Crystal	Space group	System	Method	Remark	Result
SrAgScSe3	P2_1/m	mobile electrons	r2SCAN + spin-orbit coupling	The undoped crystal's own electrons and holes change the coefficient by 10 μV/K or more up to 10¹⁸ per cm³ at 900 K, and the second set's often at heavier doping and lower temperature too. Those values hang on the gap, and on giving electrons and holes the same relaxation time. r2SCAN usually makes a gap too narrow. HSE06 gives these bands a gap of 1.40 eV	thermopower at 900 K for a doping level of 1e+18 cm⁻³ -471 uV/K; thermopower at 900 K for a doping level of 1e+19 cm⁻³ -394 uV/K; thermopower at 900 K for a doping level of 1e+20 cm⁻³ -205 uV/K; thermopower at 900 K for a doping level of 1e+21 cm⁻³ -59 uV/K
BaZnTiSe4	P4/nbm	holes in the valence band	HSE06 + spin-orbit coupling	-	thermopower at 900 K for a doping level of 1e+18 cm⁻³ 688 uV/K; thermopower at 900 K for a doping level of 1e+19 cm⁻³ 490 uV/K; thermopower at 900 K for a doping level of 1e+20 cm⁻³ 294 uV/K; thermopower at 900 K for a doping level of 1e+21 cm⁻³ 114 uV/K
Sm2O2Se	P-3m1	mobile electrons	HSE06	-	thermopower at 900 K for a doping level of 1e+18 cm⁻³ -635 uV/K; thermopower at 900 K for a doping level of 1e+19 cm⁻³ -437 uV/K; thermopower at 900 K for a doping level of 1e+20 cm⁻³ -245 uV/K; thermopower at 900 K for a doping level of 1e+21 cm⁻³ -97 uV/K
CsAlMo2O8 (caesium aluminium molybdate)	P-3m1	holes in the valence band	HSE06 + spin-orbit coupling	-	thermopower at 900 K for a doping level of 1e+18 cm⁻³ 810 uV/K; thermopower at 900 K for a doping level of 1e+19 cm⁻³ 612 uV/K; thermopower at 900 K for a doping level of 1e+20 cm⁻³ 414 uV/K; thermopower at 900 K for a doping level of 1e+21 cm⁻³ 227 uV/K
TiPdGe	Pnma	mobile electrons	HSE06 + spin-orbit coupling	-	thermopower at 900 K for a doping level of 1e+18 cm⁻³ 12 uV/K; thermopower at 900 K for a doping level of 1e+19 cm⁻³ 11 uV/K; thermopower at 900 K for a doping level of 1e+20 cm⁻³ -2 uV/K; thermopower at 900 K for a doping level of 1e+21 cm⁻³ -61 uV/K
BaZnSn2F8	P-1	holes	HSE06 + spin-orbit coupling	-	thermopower at 900 K for a doping level of 1e+18 cm⁻³ 749 uV/K; thermopower at 900 K for a doping level of 1e+19 cm⁻³ 550 uV/K; thermopower at 900 K for a doping level of 1e+20 cm⁻³ 352 uV/K; thermopower at 900 K for a doping level of 1e+21 cm⁻³ 156 uV/K
BaCa2(AsO4)2	R-3	mobile electrons	r2SCAN + spin-orbit coupling	-	thermopower at 900 K for a doping level of 1e+18 cm⁻³ -537 uV/K; thermopower at 900 K for a doping level of 1e+19 cm⁻³ -340 uV/K; thermopower at 900 K for a doping level of 1e+20 cm⁻³ -158 uV/K
Nb2O3	C2/c	holes	r2SCAN + spin-orbit coupling	The undoped crystal's own electrons and holes change the coefficient by 10 μV/K or more up to 10²¹ per cm³ at 300 K, up to 10²¹ at 600 K and up to 10²¹ at 900 K, and the second set's often at heavier doping and lower temperature too. Those values, of which some even have their sign reversed, hang on the overlap, and on giving electrons and holes the same relaxation time. r2SCAN can close a real gap. HSE06 gives these bands no gap	thermopower at 900 K for a doping level of 1e+18 cm⁻³ -1 uV/K; thermopower at 900 K for a doping level of 1e+19 cm⁻³ -1 uV/K; thermopower at 900 K for a doping level of 1e+20 cm⁻³ -1 uV/K; thermopower at 900 K for a doping level of 1e+21 cm⁻³ 3 uV/K
LaBN2	P-1	mobile electrons	HSE06 + spin-orbit coupling	-	thermopower at 900 K for a doping level of 1e+18 cm⁻³ -708 uV/K; thermopower at 900 K for a doping level of 1e+19 cm⁻³ -510 uV/K; thermopower at 900 K for a doping level of 1e+20 cm⁻³ -313 uV/K; thermopower at 900 K for a doping level of 1e+21 cm⁻³ -121 uV/K
TbVO4 (terbium orthovanadate)	I4_1/amd	mobile electrons	HSE06	-	thermopower at 900 K for a doping level of 1e+18 cm⁻³ -651 uV/K; thermopower at 900 K for a doping level of 1e+19 cm⁻³ -453 uV/K; thermopower at 900 K for a doping level of 1e+20 cm⁻³ -259 uV/K; thermopower at 900 K for a doping level of 1e+21 cm⁻³ -97 uV/K
Sr3Se2S	P-3m1	mobile electrons	r2SCAN + spin-orbit coupling	-	thermopower at 900 K for a doping level of 1e+18 cm⁻³ -636 uV/K; thermopower at 900 K for a doping level of 1e+19 cm⁻³ -438 uV/K; thermopower at 900 K for a doping level of 1e+20 cm⁻³ -245 uV/K; thermopower at 900 K for a doping level of 1e+21 cm⁻³ -85 uV/K
La2BiCuS5	Pnma	holes in the valence band	HSE06 + spin-orbit coupling	-	thermopower at 900 K for a doping level of 1e+18 cm⁻³ 695 uV/K; thermopower at 900 K for a doping level of 1e+19 cm⁻³ 498 uV/K; thermopower at 900 K for a doping level of 1e+20 cm⁻³ 306 uV/K; thermopower at 900 K for a doping level of 1e+21 cm⁻³ 131 uV/K
ordered Mg0.75Zn0.25O	Pmmm	holes in the valence band	r2SCAN + spin-orbit coupling	-	thermopower at 900 K for a doping level of 1e+18 cm⁻³ 795 uV/K; thermopower at 900 K for a doping level of 1e+19 cm⁻³ 597 uV/K; thermopower at 900 K for a doping level of 1e+20 cm⁻³ 399 uV/K; thermopower at 900 K for a doping level of 1e+21 cm⁻³ 210 uV/K
Cu3PO4 (cuprous phosphate)	P-43m	holes in the valence band	r2SCAN + spin-orbit coupling	The undoped crystal's own electrons and holes change the coefficient by 10 μV/K or more up to 10²¹ per cm³ at 300 K, up to 10²¹ at 600 K and up to 10²¹ at 900 K, and the second set's often at heavier doping and lower temperature too. Those values, of which some even have their sign reversed, hang on the overlap, and on giving electrons and holes the same relaxation time. r2SCAN can close a real gap. HSE06 gives these bands a gap of 1.15 eV	thermopower at 900 K for a doping level of 1e+18 cm⁻³ -20 uV/K; thermopower at 900 K for a doping level of 1e+19 cm⁻³ -20 uV/K; thermopower at 900 K for a doping level of 1e+20 cm⁻³ -17 uV/K; thermopower at 900 K for a doping level of 1e+21 cm⁻³ 12 uV/K
LaRhC2	P41	holes	HSE06 + spin-orbit coupling	-	thermopower at 900 K for a doping level of 1e+18 cm⁻³ 44 uV/K; thermopower at 900 K for a doping level of 1e+19 cm⁻³ 55 uV/K; thermopower at 900 K for a doping level of 1e+20 cm⁻³ 140 uV/K; thermopower at 900 K for a doping level of 1e+21 cm⁻³ 95 uV/K
Ba5Ta2O9(O2)	C2/c	holes in the valence band	r2SCAN + spin-orbit coupling	-	thermopower at 900 K for a doping level of 1e+18 cm⁻³ 727 uV/K; thermopower at 900 K for a doping level of 1e+19 cm⁻³ 529 uV/K; thermopower at 900 K for a doping level of 1e+20 cm⁻³ 330 uV/K; thermopower at 900 K for a doping level of 1e+21 cm⁻³ 123 uV/K
SbO(AsO4)	C2/c	mobile electrons	HSE06 + spin-orbit coupling	-	thermopower at 900 K for a doping level of 1e+18 cm⁻³ -529 uV/K; thermopower at 900 K for a doping level of 1e+19 cm⁻³ -332 uV/K; thermopower at 900 K for a doping level of 1e+20 cm⁻³ -152 uV/K
BaSr2As4	Fdd2	holes in the valence band	HSE06 + spin-orbit coupling	-	thermopower at 900 K for a doping level of 1e+18 cm⁻³ 497 uV/K; thermopower at 900 K for a doping level of 1e+19 cm⁻³ 547 uV/K; thermopower at 900 K for a doping level of 1e+20 cm⁻³ 352 uV/K; thermopower at 900 K for a doping level of 1e+21 cm⁻³ 158 uV/K
Ba2PrSbO6	Fm-3m	holes in the valence band	HSE06	-	thermopower at 900 K for a doping level of 1e+18 cm⁻³ 863 uV/K; thermopower at 900 K for a doping level of 1e+19 cm⁻³ 665 uV/K; thermopower at 900 K for a doping level of 1e+20 cm⁻³ 467 uV/K; thermopower at 900 K for a doping level of 1e+21 cm⁻³ 269 uV/K
KErO2	R-3m	holes in the valence band	r2SCAN + spin-orbit coupling	-	thermopower at 900 K for a doping level of 1e+18 cm⁻³ 885 uV/K; thermopower at 900 K for a doping level of 1e+19 cm⁻³ 687 uV/K; thermopower at 900 K for a doping level of 1e+20 cm⁻³ 489 uV/K; thermopower at 900 K for a doping level of 1e+21 cm⁻³ 296 uV/K
Mg2Al2Se5	P-3m1	mobile electrons	HSE06 + spin-orbit coupling	-	thermopower at 900 K for a doping level of 1e+18 cm⁻³ -564 uV/K; thermopower at 900 K for a doping level of 1e+19 cm⁻³ -376 uV/K; thermopower at 900 K for a doping level of 1e+20 cm⁻³ -235 uV/K; thermopower at 900 K for a doping level of 1e+21 cm⁻³ -115 uV/K
Sr3In2O6	I4/mmm	mobile electrons	HSE06 + spin-orbit coupling	-	thermopower at 900 K for a doping level of 1e+18 cm⁻³ -518 uV/K; thermopower at 900 K for a doping level of 1e+19 cm⁻³ -322 uV/K; thermopower at 900 K for a doping level of 1e+20 cm⁻³ -145 uV/K
NH4AgMoS4	I-4	mobile electrons	r2SCAN + spin-orbit coupling	The undoped crystal's own electrons and holes change the coefficient by 10 μV/K or more up to 10¹⁸ per cm³ at 900 K, and the second set's often at heavier doping and lower temperature too. Those values hang on the gap, and on giving electrons and holes the same relaxation time. r2SCAN usually makes a gap too narrow. HSE06 gives these bands a gap of 2.02 eV	thermopower at 900 K for a doping level of 1e+18 cm⁻³ -745 uV/K; thermopower at 900 K for a doping level of 1e+19 cm⁻³ -576 uV/K; thermopower at 900 K for a doping level of 1e+20 cm⁻³ -380 uV/K; thermopower at 900 K for a doping level of 1e+21 cm⁻³ -193 uV/K
Sr2TaO3N	Cmcm	mobile electrons	HSE06 + spin-orbit coupling	-	thermopower at 900 K for a doping level of 1e+18 cm⁻³ -577 uV/K; thermopower at 900 K for a doping level of 1e+19 cm⁻³ -379 uV/K; thermopower at 900 K for a doping level of 1e+20 cm⁻³ -182 uV/K
ZrPtSi	Pnma	mobile electrons	HSE06 + spin-orbit coupling	-	thermopower at 900 K for a doping level of 1e+18 cm⁻³ -21 uV/K; thermopower at 900 K for a doping level of 1e+19 cm⁻³ -22 uV/K; thermopower at 900 K for a doping level of 1e+20 cm⁻³ -32 uV/K; thermopower at 900 K for a doping level of 1e+21 cm⁻³ -60 uV/K
ordered W0.5Mo0.5Se2	P-6m2	mobile electrons	HSE06 + spin-orbit coupling	-	thermopower at 900 K for a doping level of 1e+18 cm⁻³ -729 uV/K; thermopower at 900 K for a doping level of 1e+19 cm⁻³ -536 uV/K; thermopower at 900 K for a doping level of 1e+20 cm⁻³ -340 uV/K; thermopower at 900 K for a doping level of 1e+21 cm⁻³ -155 uV/K
α-strontium monoaluminate	-	holes in the valence band	HSE06 + spin-orbit coupling	The holes are so heavy that they may hop rather than move in bands, which the calculation assumes	thermopower at 900 K for a doping level of 1e+18 cm⁻³ 829 uV/K; thermopower at 900 K for a doping level of 1e+19 cm⁻³ 630 uV/K; thermopower at 900 K for a doping level of 1e+20 cm⁻³ 432 uV/K; thermopower at 900 K for a doping level of 1e+21 cm⁻³ 238 uV/K
InSe3	P1	holes in the valence band	HSE06 + spin-orbit coupling	-	thermopower at 900 K for a doping level of 1e+18 cm⁻³ 751 uV/K; thermopower at 900 K for a doping level of 1e+19 cm⁻³ 559 uV/K; thermopower at 900 K for a doping level of 1e+20 cm⁻³ 362 uV/K; thermopower at 900 K for a doping level of 1e+21 cm⁻³ 169 uV/K
SrBi2O6	P-31m	holes in the valence band	r2SCAN + spin-orbit coupling	The holes are so heavy that they may hop rather than move in bands, which the calculation assumes	thermopower at 900 K for a doping level of 1e+18 cm⁻³ 891 uV/K; thermopower at 900 K for a doping level of 1e+19 cm⁻³ 693 uV/K; thermopower at 900 K for a doping level of 1e+20 cm⁻³ 495 uV/K; thermopower at 900 K for a doping level of 1e+21 cm⁻³ 298 uV/K
Cu2HgSnSeS3	Cm	electrons	r2SCAN + spin-orbit coupling	The undoped crystal's own electrons and holes change the coefficient by 10 μV/K or more up to 10¹⁸ per cm³ at 300 K, up to 10¹⁹ at 600 K and up to 10¹⁹ at 900 K, and the second set's often at heavier doping and lower temperature too. Those values hang on the gap, and on giving electrons and holes the same relaxation time. r2SCAN usually makes a gap too narrow. HSE06 gives these bands a gap of 0.62 eV	thermopower at 900 K for a doping level of 1e+18 cm⁻³ -51 uV/K; thermopower at 900 K for a doping level of 1e+19 cm⁻³ -71 uV/K; thermopower at 900 K for a doping level of 1e+20 cm⁻³ -110 uV/K
ZrP2 (zirconium diphosphide)	Pnma	mobile electrons	HSE06 + spin-orbit coupling	-	thermopower at 900 K for a doping level of 1e+18 cm⁻³ -7 uV/K; thermopower at 900 K for a doping level of 1e+19 cm⁻³ -7 uV/K; thermopower at 900 K for a doping level of 1e+20 cm⁻³ -8 uV/K; thermopower at 900 K for a doping level of 1e+21 cm⁻³ -20 uV/K
SnGe4O9	C2	holes	HSE06 + spin-orbit coupling	-	thermopower at 900 K for a doping level of 1e+18 cm⁻³ 815 uV/K; thermopower at 900 K for a doping level of 1e+19 cm⁻³ 616 uV/K; thermopower at 900 K for a doping level of 1e+20 cm⁻³ 418 uV/K; thermopower at 900 K for a doping level of 1e+21 cm⁻³ 217 uV/K